DFT results

* alpha-quartz SiO2, S replacing O next to interstitial H, charge 0, spin 1/2, about C1 symmetry, nucleus: H with 1 S at 2.21 Å, 3 O at 2.40 to 2.48 Å and 1 Si at 2.53 Å, part of the defect and with the most spin: HSE06 (remark: this charge is never the stable one) ¹H A-tensor principal component of least magnitude 1270 MHz, ¹H hyperfine parameter A2 (principal values ordered by magnitude) 1277 MHz, ¹H principal hyperfine coupling constant (largest in magnitude) 1284 MHz
* HfZrO4 [Pc], W on Hf's site next to interstitial H, polar orthorhombic phase, Hf and Zr in alternate (001) planes, charge -2, spin 1/2, about C1 symmetry, nucleus: H with 1 W at 1.71 Å, 1 Zr at 2.16 Å and 1 Hf at 2.21 Å, part of the defect, 1.71 Å from the atom with the most spin: HSE06 ¹H A-tensor principal component of least magnitude -11.4 MHz, ¹H hyperfine parameter A2 (principal values ordered by magnitude) -38.8 MHz, ¹H principal hyperfine coupling constant (largest in magnitude) -47.1 MHz